Relaxed structures from a DFT study of an interstitial O2 molecule in amorphous Ga-Zn oxide (Ga:Zn = 5:1)

They can include metastable forms and reference structures, such as a clean host or a free molecule. Learned potentials proposed many of the starting structures, and made any amorphous part.

A periodic cell (Ga60O104Zn12, charge -2), relaxed in HSE06:
176
Lattice="12.8269 0 0 0 12.8269 0 0 0 12.8269" pbc="T T T"
O 8.307 5.279 0.134
O 5.497 6.033 0.053
O 2.436 8.731 0.282
Ga 5.055 12.742 0.301
Ga 1.572 4.032 0.351
Ga 6.583 4.6 0.429
O 10.316 8.87 0.514
Ga 8.466 9.182 0.509
O 6.837 2.784 0.688
O 12.824 10.342 0.833
Ga 3.863 9.768 0.862
Ga 1.256 11.75 0.894
O 11.332 1.132 1.137
O 12.489 4.735 1.104
O 12.82 7.64 1.138
O 2.332 5.548 1.286
Ga 5.882 7.447 1.287
Ga 10.99 10.441 1.299
O 3.762 0.739 1.372
Ga 0.247 1.886 1.6
Ga 3.61 2.515 1.554
Ga 1.213 9.044 1.644
O 6.352 12.549 1.577
O 7.455 8.296 1.826
O 9.199 10.706 1.845
Ga 8.904 5.018 1.873
O 2.399 10.726 1.855
O 1.841 2.963 2.037
Ga 0.752 6.235 1.987
Zn 7.147 1.418 2.05
O 0.896 0.196 2.254
O 7.085 5.09 2.345
O 4.622 3.858 2.378
O 4.912 9.643 2.369
O 9.793 3.504 2.495
Ga 3.634 5.48 2.547
Ga 10.452 1.752 2.634
O 10.202 6.077 2.624
O 4.82 6.832 2.653
Ga 11.465 4.573 2.931
Zn 5.627 11.366 2.944
O 8.849 0.819 2.984
O 1.642 7.825 3.045
O 12.146 2.751 3.066
O 11.722 10.648 3.11
Ga 8.775 11.8 3.25
Zn 2.735 0.089 3.527
O 0.287 5.423 3.55
O 6.942 2.503 3.642
Ga 6.109 4.096 3.563
Ga 7.71 8.962 3.556
Ga 12.623 12.171 3.582
Zn 4.633 8.436 3.796
O 7.294 10.775 3.84
O 11.354 0.58 3.924
Zn 1.733 3.596 4.007
O 9.401 8.467 4.028
O 4.258 11.932 4.146
O 3.046 5.133 4.282
O 11.856 8.045 4.28
O 2.847 1.916 4.367
Ga 10.426 6.86 4.402
Ga 10.777 9.7 4.434
Ga 0.755 7.525 4.648
O 6.469 8.194 4.648
Ga 8.275 1.902 4.795
O 9.631 11.226 4.775
O 1.154 12.101 4.786
O 10.912 5.074 4.853
Ga 11.934 1.971 5.045
O 5.715 4.869 5.234
O 3.787 7.735 5.335
O 7.724 0.287 5.428
O 10.084 2.377 5.446
O 0.409 3.23 5.42
Ga 4.128 5.921 5.543
Ga 12.453 4.864 5.837
O 1.335 8.968 5.814
Ga 8.078 11.301 5.931
Ga 4.691 11.841 5.886
Ga 3.323 1.796 6.091
O 0.712 6.317 6.092
O 7.485 2.846 6.239
O 11.26 9.86 6.242
O 4.784 0.775 6.445
O 10.149 7.175 6.398
Ga 6.92 8.127 6.404
O 12.144 0.736 6.503
Ga 3.079 8.97 6.526
Ga 0.862 12.582 6.523
O 8.285 9.38 6.596
O 6.298 11.201 6.604
Zn 6.626 1.153 6.843
Ga 6.974 4.524 6.753
O 7.393 6.402 6.915
O 3.782 10.585 6.858
Zn 10.454 0.173 7.026
Ga 0.069 9.604 6.974
Ga 10.03 3.187 7.134
O 2.169 0.796 7.178
Ga 9.959 8.872 7.223
O 11.685 4.081 7.429
O 4.13 5.916 7.397
O 3.156 3.054 7.453
O 9.02 11.919 7.472
O 8.87 4.476 7.642
Ga 9.14 6.237 7.608
O 5.585 8.573 7.609
O 0.774 11.152 7.684
Zn 1.17 7.038 7.862
O 2.83 8.096 8.143
O 9.887 1.701 8.208
Ga 5.717 10.393 8.169
Ga 4.146 4.314 8.259
O 12.64 8.413 8.325
O 6.013 4.147 8.352
O 6.869 0.775 8.684
Ga 4.508 7.488 8.676
Ga 2.308 1.727 8.797
O 9.238 7.613 8.842
O 10.309 9.877 8.787
O 1.061 5.462 8.923
Ga 12.648 4.094 9.019
Ga 8.839 10.942 9.001
Ga 8.546 1.054 9.272
O 7.243 10.155 9.256
O 4.765 11.489 9.356
Ga 1.151 11.336 9.515
O 0.909 2.702 9.63
Zn 5.323 0.47 9.742
O 1.441 0.292 9.778
Ga 11.6 8.936 9.774
O 3.85 1.755 9.892
O 10.155 7.477 9.948
O 3.504 4.432 9.994
Ga 6.548 4.938 9.959
O 5.465 6.46 9.961
O 8.293 5.354 10.239
O 12.331 10.797 10.176
O 9.023 12.308 10.24
O 11.386 4.393 10.252
O 4.915 8.88 10.29
O 2.255 10.197 10.404
O 8.302 2.408 10.489
Zn 9.568 3.847 10.519
Ga 2.055 5.505 10.451
Ga 4.033 10.476 10.676
O 2.899 7.05 10.916
Zn 6.889 9.221 10.898
O 11.535 0.897 11.045
Ga 0.542 1.415 11.057
Ga 4.22 3.1 11.094
O 12.542 8.268 11.207
O 5.977 3.735 11.282
Zn 1.639 8.559 11.357
Ga 4.661 7.243 11.527
Ga 11.941 11.933 11.518
Ga 8.959 6.487 11.556
O 5.807 0.819 11.685
O 0.884 4.967 11.722
Ga 7.233 1.996 11.914
O 7.963 7.963 11.927
Ga 11.765 4.659 12.132
Ga 8.808 11.953 12.084
O 10.69 6.223 12.235
O 0.757 12.529 12.186
O 10.365 3.404 12.348
O 7.728 10.53 12.269
Ga 10.465 1.621 12.412
O 4.27 11.175 12.424
O 8.723 0.879 12.649
O 0.622 2.414 12.639
O 10.558 11.506 12.576
O 3.344 3.282 12.676
Ga 11.581 7.734 12.675
O 5.117 8.518 12.819
